1. TiNiSi4 [P2/c, No. 13]: MACE-MPA-0 (machine-learned potential) frequency of the lowest Γ-point optical mode (negative values denote imaginary frequencies) -80.83 cm^-1
2. TiLi2 [P6_3/mmc, No. 194]: SevenNet-0 (machine-learned potential) frequency of the lowest Γ-point optical mode (negative values denote imaginary frequencies) 118.7 cm^-1
3. TiGa [P4/mmm, No. 123], on the lattice of MnGa: PET-OMat-S (machine-learned potential) frequency of the lowest Γ-point optical mode (negative values denote imaginary frequencies) 262.0 cm^-1
4. GeS2 [I-42d, No. 122], on the lattice of SiS2: DFT (LDA) frequency of the lowest Γ-point optical mode (negative values denote imaginary frequencies) 101.3 cm^-1, average electronic part of the relative permittivity 7.103
5. theta-TaN [P-6m2, No. 187]: CHGNet 0.3.0 (machine-learned potential) frequency of the lowest Γ-point optical mode (negative values denote imaginary frequencies) 393.9 cm^-1
6. rutile (TiO2), +1.5% biaxial strain in the (100) plane: DFT-r2SCAN frequency of the lowest Γ-point optical mode (negative values denote imaginary frequencies) -75.74 cm^-1
7. Ta2Mo [Fmmm, No. 69]: PET-OMAD-S (machine-learned potential) frequency of the lowest Γ-point optical mode (negative values denote imaginary frequencies) 84.98 cm^-1
8. wurtzite AlP [P6_3mc, No. 186], +1% uniaxial strain along [1-100]: DFT-PBE frequency of the lowest Γ-point optical mode (negative values denote imaginary frequencies) 104.9 cm^-1, average electronic part of the relative permittivity 8.186; vs experimental value: unstrained AlP (zinc-blende, F-43m): electronic permittivity = 7.5